With Boltzmann transport at a constant relaxation time (r2SCAN's bands fitted to HSE06's, with spin-orbit coupling), we obtain for orthorhombic RuTe2 a hole conductivity effective mass at p = 10²¹ cm⁻³ and 600 K of 0.80 m_0, a CRTA Seebeck coefficient α at a p-type doping level of 10²¹ cm⁻³ and 600 K of 53 uV/K, a ratio of the maximum n-type power factor along the best axis to the worst-axis power factor at the same carrier concentration and 600 K of 1.5, a p-type PF_best/PF_worst at 600 K and the optimal doping for the best axis of 1.6, a Fermi surface complexity factor at an electron concentration of 10²¹ cm⁻³ and 600 K of 7.6 and a p-type Fermi surface complexity factor Nv*K* (10²¹ cm⁻³, 600 K) of 1.2.